DFT results

Compound  Space group  Case  Functional  Remark  Formation energy [eV]
Ru2SrGeP  I4mm  point defect Ge_i^{0}, 25-atom supercell, referenced to the pure elements  TM  doubtful: it includes the strain energy of another functional's geometry  2.83